Calculated properties

Q: What does r2SCAN+rVV10 give for I4Cl (space group P1)?
A: The I–Cl nearest-neighbor distance is 2.41 Å and the shortest I–I distance is 2.84 Å.

Q: What does DFT-r2SCAN give for La5NiZn2 (space group Pbam)?
A: The main component Vzz of the EFG tensor at Ni is 18.2 ×10²¹ V/m², the quadrupole asymmetry parameter for nickel is 0.16, the magnitude of the Ni quadrupole coupling constant is 71.4 MHz, the highest NQR transition frequency for Ni is 35.8 MHz, the main component Vzz of the EFG tensor at Zn is 3.06 ×10²¹ V/m² and the quadrupole asymmetry parameter for zinc is 0.02.